2H-copper(I) aluminate by RPBE (remark: doubtful: it includes the strain energy of another functional's geometry) => energy of formation -1.91 eV/atom
monoclinic zirconium titanium silicide (ZrTiSi2) (P2_1/m) by PBEsol => lattice constant a 5.138 Å, lattice constant b 3.695 Å, lattice constant c 6.734 Å, density 5.074 g/cm³, mean distance to the nearest neighbour 2.529 Å, β of the conventional cell 91.25 °
B2 RuAl (Pm-3m), (110) surface, 16.8 Å film by PBEsol => density of states within about 0.2 eV of the Fermi level 0.875 states/eV per atom
wurtzite aluminum nitride(11-20) (P6_3mc), t_film = 6.3 Å by HSE06@PBE => computed band gap 4.02 eV; vs experiment: bulk AlN (P63mc): band gap 6.28 eV
monoclinic Pt-Au-Cu compound Pt3Au2Cu(100) (C2/m), t_film = 4.2 Å by EAM (force field) => surface energy 1.92 J/m2
Sn2GeTe4Se2, nanosheet by r²SCAN => energy of formation -0.10 eV/atom
TiVGe2 (Imm2) by PET-MAD-S 1.6 (machine-learned potential) (remark: doubtful: it relaxed to a cell whose proportions differ from the given one's by over 8%) => lowest optical phonon at the zone centre (negative if imaginary) 49.67 cm⁻¹
tetragonal BaFe2PAs (I4mm) by PBEsol => lattice constant a 3.832 Å, lattice constant c 12.31 Å, density 6.519 g/cm³, mean distance to the nearest neighbour 2.428 Å, shortest distance between two atoms 2.172 Å